ZnPbP2 in I-42d | DFT (PBEsol) | formation energy 0.02 eV/atom